Simulation summary

PBE gives AIS (Pmm2) (remark: doubtful: it includes the strain energy of another functional's geometry) a relative energy vs. I-42d ordering of 9.921 meV/atom.
LDA predicts that zinc tin phosphide (Fdd2) (I-4 configuration) has a relative energy vs. I-42d ordering of 0.000 meV/atom.